At the r2SCAN on HSE06 geometries level, a vacancy–indium defect pair (V<sub>Si</sub>–In<sub>Si</sub>) in diamond cubic silicon (charge -2, spin 1/2, about C2h symmetry, nucleus: Si with 4 Si at 2.35 to 2.36 Å, 3.91 Å from the atom with the most spin, mean of 4 alike) (remark: the isotropic part lacks core polarization) shows an isotropic hyperfine constant a(²⁹Si) of -10.5 MHz and a b(²⁹Si) (A∥ = a + 2b) of -2.08 MHz.